## H adatom on a bare RuO2(110) slab, at an adsorbate coverage of 0.85 per square nanometre
r2SCAN+rVV10 results
remark: the slab's magnetism is unchecked; the slab's magnetism is probably much exaggerated
shortest H_ads–O_surf bond distance: 0.96 angstrom

## HF adsorbed on GaN(0001), with OH on three in four of the top Ga atoms and H2O on the rest, coverage 0.95 per nm², intact
r2SCAN+rVV10 results
remark: the slab has an unscreened polarization field; the surface is metastable, as it has a lower form
shortest H_ads–O_surf bond distance: 1.26 angstrom
shortest F-H···O hydrogen bond length, from adsorbate H to acceptor O: 1.26 angstrom
largest-magnitude change in F-H bond length on adsorption (signed): 0.162 angstrom